First-principles data

Crystal; Space group; Case; Theory; Remark; Result
aqueous Zr(OH)3-OZr(OH)3 + F⁻ reaction (Zr–O cleavage, ZrO2 cluster model); -; 2 further explicit waters, etchant at 1 mol/L, a path on which the metal first binds the new group; r2SCAN-D4/SMD//B3LYP-D4; "this method missed its lab check; includes the metal's uptake of water; the metal may hold too few waters; forms with a further bridge, which can be much lower, were left out"; relative free energy of the product complex (PC) at 25 °C, with the sum of the isolated reactants set to zero -48.6 kJ/mol
(111) superlattice composed of the perovskites SrTiO3 and BaZrO3; -; 1 and 1 cation planes in turn, stress-free, space group I-4, pseudocubic axes a ≤ b ≤ c; PBEsol on r2SCAN+rVV10 geometries; "not checked against measurements; its symmetry isn't settled"; "mean Zr Born charge Z* parallel to a 6.61 e; average Born effective charge of Zr along the b axis 6.61 e; avg. Zr Born effective charge (BEC, cc component) 6.62 e; mean Ti Born charge Z* parallel to a 6.61 e; average Born effective charge of Ti along the b axis 6.61 e; avg. Ti Born effective charge (BEC, cc component) 6.61 e"
pre-reaction complex of the gas-phase protolysis MoOCl2F2 + HF → MoOClF3 + HCl; -; singlet; ωB97X-D3(BJ); -; "H–Cl separation for the bond created by the reaction 2.47 Å; MBO of the H–Cl bond that forms in the reaction 0.04"
the gas-phase ligand exchange SiH2(CH3)2 + BH3 → SiH3CH3 + BH2CH3; -; -; r2SCAN-D4//ωB97X-D3(BJ); not checked against measurements; enthalpy barrier at 298 K with respect to the free reactants on the singlet potential energy surface 36.5 kJ/mol
zinc-blende TeZn; -; H_Te, charge +1, H relaxed off the site, like an interstitial beside a vacancy, no free-carrier scattering, 1e20 defects/cm³; r2SCAN + T-matrix and Boltzmann transport; "this method missed its lab check on dopants that give free carriers; the defect's scattering is probably a little low"; "phonon thermal conductivity at 300 K with mean free paths limited to 20 nm by boundary scattering 2.05 W m-1 K-1; phonon thermal conductivity at 300 K with mean free paths limited to 100 nm by boundary scattering 3.40 W m-1 K-1; phonon thermal conductivity at 300 K with mean free paths limited to 1000 nm by boundary scattering 5.41 W m-1 K-1"
O vacancy near the interface of amorphous SiO2 on monolayer MoS2; -; 3.2 Å into the amorphous SiO2 from interface 1, total charge 0, reaction: Si-Si + H2O → Si-OH + H-Si; RPBE; "one path at one site in one model; an end point may not be fully relaxed; may include a change elsewhere in the stack; not checked against measurements"; barrier height for the reverse reaction 2.33 eV
clean Ni(111) surface; -; "surface Ni atom (bonded to 9 Ni, and to Mo of the adsorbate; 0.1 Å below the adsorbate-free surface's top heavy atom) beside reacted MoO2Cl2 (split into ClMoO2 (on Ni) and Cl (on Ni)), coverage 1.20 per nm²"; PBEsol ΔSCF on r2SCAN+rVV10 geometries; "its lab check passed, but had no case like this; its calibration, in a metal, may not carry over; other products may be lower; about the mean of a spin-split line"; Ni 2p3/2 binding energy (referenced to the Fermi level, calibrated to one measured line) 852.68 eV
the reaction ScCp2Cl(g) + 5/2 SiH3N(CH3)2(g) → ScSi(s) + 25/4 C2H4(g) + SiH3Cl(g) + 5/2 HCN(g) + 1/2 SiH4(g); -; -; RPBE//rev-vdW-DF2; this method missed its lab check, putting depositions too far uphill; "electronic contribution to the reaction energy 6.39 eV; Gibbs reaction energy at 200 °C, all gases at 1 bar each 0.91 eV; Gibbs reaction energy at 300 °C, all gases at 1 bar each -0.13 eV; Gibbs reaction energy at 400 °C, all gases at 1 bar each -1.17 eV"
MoP; No. 187; Cl_i, most stable site, Cl next to 3 Mo and 6 P; r²SCAN; -; "ħω_min of the three Cl normal modes (frozen host) 28 meV; energy quantum of the second-highest of the three localised chlorine vibrations with the host held fixed 64 meV; energy of the highest of the three local vibrational modes of Cl in a frozen host lattice 64 meV"
Si3Ti5; No. 193; He_i migration, at the highest saddle for diffusion along [001], He next to 6 Ti; r²SCAN; -; "energy ħω of the lower of the two He modes transverse to the diffusion path (frozen lattice) 18 meV; higher vibrational energy ħω of He perpendicular to the migration path (host atoms fixed) 29 meV"
tetragonal SrTiO3; I4/mcm; Co on Ti's site, net spin 1 μB at charge 0 and 2 μB at charge -1, in a metastable form at charge -1; DD-r2SCAN; "the spin is unsure; a lower electronic state was found; depends on the cell's size; may include a distortion of the host itself; such values missed their lab check"; "photon energy of vertical emission on electron capture at charge 0, if radiative 1.20 eV; E_opt (vertical), electron photoionization to the conduction band from charge -1 3.51 eV; classical (Franck-Condon) emission energy for radiative hole capture at charge -1 0.25 eV; vertical excitation energy from the VBM to the defect level, initial charge state 0 2.56 eV"
bare (0001) surface of β-Si3N4 in a reconstructed form; -; one impact of a neutral 15 eV Ar atom, incident along the normal, aimed at a point 0.1 Å from the highest Si atom, on a line that passes 0.10 Å from Si 0.6 Å below the top and 1.66 Å from N at the top, slab at 0 K, at the moment of the greatest force on the projectile; r2SCAN+rVV10 on r2SCAN geometries; "not checked against measurements; one trajectory, not a mean"; potential energy U, with U = 0 for the slab at rest and the projectile infinitely far away 9.00 eV
amorphous Ga-Zn-O with Ga:Zn = 1:2; -; "O atom (bonded to 1 Ga and 3 Zn; 3.20 Å from the defect) at interstitial H (charge -1; as a hydroxyl; nearest metals Zn at 2.4 Å, Zn at 2.4 Å, Zn at 2.7 Å, Zn at 2.9 Å and Ga at 3.3 Å)"; r²SCAN; "not checked against measurements; a learned potential made the glass; metals trap two of the electrons, and in HSE06 such forms are almost never as stable as charge +1; includes a lasting rearrangement of the glass; without the cell's charged background, about 0.2 eV higher per unit of positive charge; with the core hole its sign may differ"; "initial-state chemical shift of the O 1s binding energy from its mean in the defect-free film 0.06 eV; initial-state oxygen 1s core-electron binding energy minus that of the same atom without the defect -0.26 eV"
argutite (GeO2); -; Ni_Ge, net spin 1 μB at charge -1 and 2 μB at charge -2; r²SCAN; such energies were too low in their lab check; "E_opt (vertical), electron photoionization to the conduction band from charge -2 1.64 eV; classical (Franck-Condon) emission energy for radiative hole capture at charge -2 0.87 eV"
solid Ga(CNtBu)(tBu)3; -; molecular crystal, space group P21/c, 8 formula units per primitive cell; r2SCAN+rVV10//rev-vdW-DF2; the same calculation in rev-vdW-DF2 missed its lab check on differences between like compounds; "electronic sublimation energy (no vibrational corrections) 117.6 kJ/mol; sublimation enthalpy at 298 K from the static energy with a −2RT correction 112.6 kJ/mol"
β-Ga2O3 (010) surface without adsorbates; -; "surface Ga atom (bonded to 3 O, and to C of the adsorbate; 0.3 Å above the adsorbate-free surface's top heavy atom) beside reacted AlMe2(OiPr) (split into C4H10AlO (on Ga and O) and CH3 (on Ga)), coverage 0.73 per nm²"; PBEsol ΔSCF on r2SCAN+rVV10 geometries; "its lab check passed, but had no case like this; the surface is metastable, as it has a lower form; its calibration, in a metal, may not carry over; other products may be lower"; E_B(Ga 2p3/2) (adsorbate-free surface E_vac = 0, calibrated to one experimental line) 1122.93 eV
amorphous Ga-Zn-O with Ga:Zn = 2:1; -; "O atom (bonded to 3 Ga; 3.93 Å from the defect) at an O vacancy (charge +2; the missing O was bonded to 2 Ga and 1 Zn; nearest metals Zn at 1.9 Å, Ga at 1.9 Å, Ga at 3.0 Å, Zn at 3.3 Å and Ga at 3.5 Å)"; LAK on r2SCAN geometries; "such values missed their lab check; a learned potential made the glass"; NQCC C_Q for ¹⁷O 4.65 MHz
hydroxylated wurtzite ZnO(0001) with a bridging OH density of 5.6 × 10¹⁴ cm⁻²; -; "C atom (bonded to 3 H and N; C-N 1.45 Å; one of 4 alike) of intact adsorbed HfCp(NMe2)3, coverage 0.92 per nm²"; r2SCAN ΔSCF on r2SCAN+rVV10 geometries; "not checked against measurements; the slab has an unscreened polarization field; partly dissociated, with a bond stretched by over 18%; a bond of the surface opens"; "carbon 1s binding energy relative to that of C bonded to 3 H and one N in cyclopentadienyl tris(dimethylamino)hafnium vapour -2.89 eV; C 1s core-level shift in the initial-state approximation, referenced to C bonded to 3 H and N in gaseous tris(dimethylamido)cyclopentadienylhafnium -2.04 eV; final-state (relaxation) contribution to the C 1s binding-energy shift vs C bound to 3 H and one N in gaseous CpHf(NMe2)3 -0.85 eV"
Sn at the Σ5 (210)[001] symmetric tilt grain boundary in bcc W; -; substituting for W, 1.11 solute atoms per nm²; r²SCAN; -; "nearest-neighbour Sn–W spacing (minimum) 2.90 Å; net atomic charge of the Sn solute from Bader analysis -0.05 e; change in grain boundary normal expansion with respect to the clean boundary 0.04 Å"
bare Al(111); -; "C atom (in C4H10AlO; bonded to 3 H and Al) of the adsorbed product of the step AlMe2(OiPr) → AlMe(OiPr)* + Me*, coverage 0.91 per nm²"; r2SCAN ΔSCF on r2SCAN+rVV10 geometries; "not checked against measurements; the product may have lower forms"; initial-state part of the C 1s shift (relative to C bonded to 3 H and Al in gaseous AlMe2(OiPr), after adding the adsorbate-free surface's work function) 0.58 eV
additional N atom in a-W4N; -; in one cell, at the most stable site, with nearby atoms W 2.03, W 2.06, W 2.13, W 2.14, W 2.16 Å away, without zero-point energy; PBEsol on rescaled r2SCAN geometries; "not checked against measurements; a learned potential made the glass"; solution energy per atom at the energetically most favourable site, relative to N2(g) -1.57 eV
polar orthorhombic Hf0.5Zr0.5O2 (space group Pca2_1) with 12.5% of the cations replaced by Al and 6.25% by Mo; -; stress-free, one quasi-random Hf13Zr13Al4Mo2O64 cell, lowest unconstrained path found for polarization reversal in 32 formula units; r2SCAN+rVV10; the saddle is unconfirmed; "volume per cation site (TS) 34.42 Å^3; calculated bandgap energy (at the transition state) 2.22 eV"
the gas-phase dissociation TeMe(NEt2) → TeMe + NEt2; -; -; r2SCAN-D4//ωB97X-D3(BJ); not checked against measurements; bond strength (BDE, 0 K) 1.43 eV
CHCCHCC* → CCCHCC* + H* on Al/Ru-terminated RuAl(110); -; -; r2SCAN+rVV10//rev-vdW-DF2; "the same calculation in rev-vdW-DF2 missed its lab check; the slab's lower magnetic state isn't used"; activation energy (E_a) relative to the adsorbed reactant state 0.93 eV